Calculated properties

Task: estimate the MS2 result for ScAlBr4Cl2 (P-1) (remark: doubtful: it includes the strain energy of another functional's geometry).
Answer: ΔE_mix vs. R-3 ScAlCl6 and R-3 ScAlBr6 9.322 meV/atom